Simulation summary

AgSnInSe3 [#63]
functional: r²SCAN
volume: 25.7 Å3/atom

Hf5BN4 [#87]
functional: r2SCAN+D3(BJ)
electronic density of states near the Fermi level (within about 0.4 eV): 0.234 states/eV per atom

BaSiTe3 [P-1], (100) surface, 11.3 Å film
functional: HSE
IP: 5.19 eV

TiPdNiGa [#216], neutral V_Pd, 32-atom host supercell
functional: r²SCAN
average outward relaxation of the first-neighbor shell around the defect: -0.126 Å
maximum host-atom displacement: 0.191 Å

Bi3InS6(0 1 0) surface [#11], film thickness 4.0 Å
functional: GGA-PBEsol
mean distance to the closest neighbouring atom: 2.497 Å
extent of the slab's atomic coordinates along the surface normal: 2.950 Å
shortest nearest-neighbor distance: 2.407 Å

W2MoReS8 [#44], Sb_W, 1/4 substitution
functional: r2SCAN+rVV10
remark: doubtful: the average over energy may be far from the value at the Fermi level itself, and can even change the other way
electronic density of states near the Fermi level (within about 0.4 eV): 0.336 states/eV per atom

Y3PdZn3Ge2(10-10) surface [#189], film thickness 11.8 Å
functional: r²SCAN
computed energy gap: 0.00 eV

Sr2FeAuO6(11-20) surface [#148], film thickness 5.6 Å
functional: HSE
remark: not the ground state
computed energy gap: 0.87 eV

WAl5 [P6322], Re substituting for W, 25% Re
functional: r2SCAN+SOC
electronic density of states near the Fermi level (within about 0.4 eV): 0.198 states/eV per atom

Sr3AuIn3Ge2(10-10) surface [#189], film thickness 13.0 Å
functional: BLYP
remark: doubtful: it includes the strain energy of another functional's geometry
specific surface energy: 0.50 J/m^2

RbAu2PSe4(1 0 0) surface [#23], film thickness 12.8 Å
functional: HSE
conduction band minimum below the vacuum level: 2.92 eV

TiFe4Au [F-43m], neutral Ti vacancy, 24-atom cell
functional: GGA-PBEsol
remark: doubtful
electronic density of states near the Fermi level (within about 0.4 eV): 0.989 states/eV per atom
electron spin polarization in an energy window around E_F: -18.95 %
total magnetic moment per cell: 29.64 Bohr magnetons
maximum site-projected spin moment: 1.984 Bohr magnetons

ordered Mg0.25Cd0.75Se [#215]
functional: HSE
computed largest energy gap near the Fermi level: 1.980 eV
computed highest occupied to lowest unoccupied eigenvalue gap: 1.980 eV

Zr6MoRh [#139]
functional: HSE
computed energy gap: 0.00 eV

TaCu5(1 1 0) surface [#123], film thickness 3.8 Å
functional: GGA-PBEsol
specific surface energy: 2.01 J/m^2

TiPt2S2Se4 [#164], neutral Ti_Pt, 36-atom host supercell
functional: BEEF-vdW
remark: doubtful: it relaxed to a cell whose proportions differ from the given one's by over 8%
electronic density of states near the Fermi level (within about 0.4 eV): 0.408 states/eV per atom

Ir2Co(1 0 0) surface [#12], film thickness 18.6 Å
functional: GGA-PBEsol
net magnetic moment μ: 0.58 μ_B/atom

ordered W0.5Mo0.5S0.25Te1.75 [#156], neutral V_Te (site 6 of 7), 36-atom cell, chemical potentials of the pure elements
functional: GGA-PBEsol
remark: doubtful: it includes the strain energy of another functional's geometry
E_f: 2.00 eV

La2OSe2(1 1 0) surface [#36], film thickness 8.0 Å
functional: optPBE-vdW
remark: doubtful: it includes the strain energy of another functional's geometry
specific surface energy: 0.93 J/m^2

CoAu2Zn5(1 0 0) surface [#139], film thickness 5.9 Å
functional: HSEsol
electronic density of states near the Fermi level (within about 0.2 eV): 0.274 states/eV per atom

Ti6PtSn2 [P-62m], Pb substituting for Sn, 1 in 6
functional: r²SCAN
electronic density of states near the Fermi level (within about 0.4 eV): 0.979 states/eV per atom

Zr3NO(0001) surface [#148], film thickness 20.8 Å
functional: r²SCAN
E_vac − E_F: 4.15 eV

Sn3AsTe2 [#139]
functional: HSE
remark: doubtful
electronic density of states near the Fermi level (within about 0.2 eV): 0.362 states/eV per atom

ScCuAgAl3 [#194]
functional: PET-OMAD-S (machine-learned potential)
volume: 16.6 Å3/atom